bare Ir(111) substrate, ordered monolayer of the sulfonic acid C18H38O3S (R-SO3H → RSO3* + ½ H2, R = octadecyl), 5.24 × 10¹⁴ molecules/cm², 1 per cell / optB88-vdW on rev-vdW-DF2 geometries (remark: not checked against measurements; noisy by about 0.05 eV) / work function of the uncoated surface: 5.77 eV